Calculated properties

Task: estimate the r2SCAN with HSE06 band edges result for the interface between ZrSi and InP(001) (remark: this method failed a lab check: a barrier's change between two contacts on one III–V crystal; this method failed a lab check: a barrier's change between two nitrides or other such compounds on Si or Ge).
Answer: Schottky barrier to the conduction band 0.35 eV and Schottky barrier to the valence band 0.99 eV

Task: estimate the r2SCAN with HSE06 band edges result for the interface between Zr₃Co and GaN(0001) (remark: this method failed its lab check).
Answer: Schottky barrier to the conduction band 0.35 eV and Schottky barrier to the valence band 2.80 eV

Task: estimate the r2SCAN with HSE06 band edges result for the interface between Fe₃Si and Si(111), with interfacial Ti (remark: this method failed its lab check).
Answer: Schottky barrier to the conduction band 0.48 eV and Schottky barrier to the valence band 0.64 eV

Task: estimate the r2SCAN with HSE06 band edges result for the interface between MoSi₂ and Si(001), with interfacial Ag (remark: this method failed its lab check).
Answer: Schottky barrier to the conduction band 0.49 eV and Schottky barrier to the valence band 0.63 eV

Task: estimate the r2SCAN with HSE06 band edges result for the interface between CuSe₂ and SiGe(110) (remark: this method failed its lab check).
Answer: Schottky barrier to the conduction band 0.35 eV and Schottky barrier to the valence band 0.69 eV

Task: estimate the r2SCAN with HSE06 band edges result for the interface between YC₂ and SiGe(001) (remark: this method failed its lab check).
Answer: Schottky barrier to the conduction band 0.24 eV and Schottky barrier to the valence band 0.80 eV

Q: What does r2SCAN+rVV10 with HSE06 band edges give for a film of cubic YSb(100) on tetragonal BAsO₄(100) (remark: this method failed a lab check: a barrier's change between two metals on one substrate)?
A: The Schottky barrier to the conduction band is 0.34 eV and the Schottky barrier to the valence band is 6.41 eV.

Task: estimate the r2SCAN with hybrid band edges result for a-Nb₀.₈P₀.₂O₂.₅ on a 4H-SiC substrate (remark: a learned potential made the glass; this method failed a lab check: barrier for electrons).
Answer: conduction-band offset ΔE_c (insulator minus the semiconductor) 0.24 eV

Q: What does r2SCAN+rVV10 with HSE06 band edges give for R-3m PtCoO2(0001) on Fd-3m Co3O4(111) (remark: this method failed a lab check: a barrier's change between two metals on one substrate)?
A: The Schottky barrier to the conduction band is 1.14 eV and the Schottky barrier to the valence band is 2.06 eV.

Q: What does r2SCAN+rVV10 with HSE06 band edges give for corundum-structured Ga₂O₃(11−20) covered by TiN(001)?
A: The Schottky barrier to the conduction band is 0.21 eV.
Measurements on TiN on Ga2O3 (β) find a Schottky barrier for electrons of 0.98 eV (single crystal, (-201) face, Richardson plot).

Task: estimate the r2SCAN+rVV10 with HSE06 band edges result for Pm-3m ZrRu(100) on Fm-3m Cs2SnCl6(100) (remark: this method failed a lab check: a barrier's change between two metals on one substrate).
Answer: Schottky barrier to the conduction band 0.92 eV and Schottky barrier to the valence band 3.00 eV

Task: estimate the r2SCAN+rVV10 with HSE06 band edges result for a film of hexagonal TaS₂(0001) on tetragonal Ba₂TiSi₂O₈(100) (remark: this method failed a lab check: a barrier's change between two metals on one substrate).
Answer: Schottky barrier to the conduction band 2.18 eV and Schottky barrier to the valence band 3.68 eV

Task: estimate the r2SCAN with HSE06 band edges result for the interface between NbB and AlGaSb₂(001) (remark: this method failed its lab check).
Answer: Schottky barrier to the conduction band 0.54 eV and Schottky barrier to the valence band 0.30 eV

Task: estimate the r2SCAN with HSE06 band edges result for the interface between La₅Si₃ and Si(001), with interfacial Sn (remark: this method failed its lab check).
Answer: Schottky barrier to the conduction band 0.29 eV and Schottky barrier to the valence band 0.83 eV

Task: estimate the r2SCAN with HSE06 band edges result for the interface between Ta and GaSb(001) (remark: this method failed a lab check: a barrier's change between two contacts on one III–V crystal; this method failed a lab check: a barrier's change between two nitrides or other such compounds on Si or Ge).
Answer: Schottky barrier to the conduction band 0.48 eV and Schottky barrier to the valence band 0.06 eV

Task: estimate the r2SCAN with HSE06 band edges result for the interface between TaB and O-terminated diamond(001) (remark: this method failed its lab check).
Answer: Schottky barrier to the conduction band 3.42 eV and Schottky barrier to the valence band 1.87 eV

Q: What does r2SCAN+rVV10 with HSE06 band edges give for Ag(111) on BaF2(110) (fluorite structure)?
A: The Schottky barrier to the conduction band is 4.20 eV.

Q: What does r2SCAN with HSE06 band edges give for the interface between W₅Si₃ and Si(111), with interfacial Sc (remark: this method failed its lab check)?
A: The Schottky barrier to the conduction band is 0.24 eV and the Schottky barrier to the valence band is 0.88 eV.

Task: estimate the r2SCAN+rVV10 with HSE06 band edges result for Pm-3m PdCu3(110) on Pnma GeS(001) (remark: this method failed a lab check: a barrier's change between two metals on one substrate).
Answer: Schottky barrier to the conduction band 0.97 eV and Schottky barrier to the valence band 0.72 eV

Task: estimate the r2SCAN with HSE06 band edges result for the interface between TiCr₂ and SiGe(110) (remark: this method failed its lab check).
Answer: Schottky barrier to the conduction band 0.72 eV and Schottky barrier to the valence band 0.31 eV

Task: estimate the r2SCAN+rVV10 with HSE06 band edges result for I4/mmm WSi2(110) on P63mc ZnS(0001)A [4H polytype] (remark: this method failed a lab check: a barrier's change between two metals on one substrate).
Answer: Schottky barrier to the conduction band 2.34 eV and Schottky barrier to the valence band 1.10 eV

Task: estimate the r2SCAN with hybrid band edges result for a-Si₀.₉Al₀.₁O₀.₄₃N₁.₀₁ on a 4H-SiC substrate (remark: a learned potential made the glass; this method failed a lab check: barrier for electrons).
Answer: conduction-band offset ΔE_c (insulator minus the semiconductor) 1.694 eV

Q: What does r2SCAN+rVV10 with HSE06 band edges give for a film of L12 NbIr₃(110) on tetragonal InGaSb₂(100) [zincblende (110)] (remark: this method failed a lab check: a barrier's change between two metals on one substrate)?
A: The Schottky barrier to the conduction band is 0.30 eV and the Schottky barrier to the valence band is -0.18 eV.

Task: estimate the r2SCAN+rVV10 with HSE06 band edges result for a HfN(100) contact to ML HfS₂ (remark: this method failed a lab check: a barrier's change between two contacts, against spectra).
Answer: Schottky barrier to the conduction band 0.22 eV and Schottky barrier to the valence band 1.833 eV

Task: estimate the r2SCAN+rVV10 with HSE06 band edges result for a film of L12 CuAu₃(111) on rhombohedral ZnGeO₃(0001) (remark: this method failed a lab check: a barrier's change between two metals on one substrate).
Answer: Schottky barrier to the conduction band 1.74 eV and Schottky barrier to the valence band 2.73 eV

Task: estimate the r2SCAN+rVV10 with HSE06 band edges result for monolayer PtSe2 on W(111) (remark: the sheet didn't stay whole; this method failed a lab check: a barrier's change between two contacts, against spectra).
Answer: Schottky barrier to the conduction band 1.568 eV and Schottky barrier to the valence band 0.173 eV

Q: What does r2SCAN with HSE06 band edges give for the interface between ScIr₂ and 3C-SiC(110) (remark: this method failed its lab check)?
A: The Schottky barrier to the conduction band is 0.57 eV and the Schottky barrier to the valence band is 1.65 eV.

Q: What does r2SCAN with HSE06 band edges give for Ti5Si3 on Si(110), with segregated Ba (remark: this method failed its lab check)?
A: The Schottky barrier to the conduction band is 0.17 eV and the Schottky barrier to the valence band is 0.94 eV.

Q: What does r2SCAN+rVV10 with HSE06 band edges give for monolayer MoTe2 on NbS2 (remark: this method failed a lab check: a barrier's change between two contacts, against spectra)?
A: The Schottky barrier to the conduction band is 1.398 eV and the Schottky barrier to the valence band is -0.023 eV.

Task: estimate the r2SCAN+rVV10 with HSE06 band edges result for a VSe₂ contact to ML MoSe₂ (remark: this method failed a lab check: a barrier's change between two contacts, against spectra).
Answer: Schottky barrier to the conduction band 1.215 eV and Schottky barrier to the valence band 0.591 eV

Q: What does r2SCAN+rVV10 with HSE06 band edges give for a film of hexagonal Zr(10-10) on hexagonal MnTe(10-12) (remark: this method failed a lab check: a barrier's change between two metals on one substrate)?
A: The Schottky barrier to the conduction band is 0.51 eV and the Schottky barrier to the valence band is 0.55 eV.

Q: What does r2SCAN+rVV10 with HSE06 band edges give for SrHfO₃(001) covered by Au(001)?
A: The Schottky barrier to the conduction band is 2.79 eV.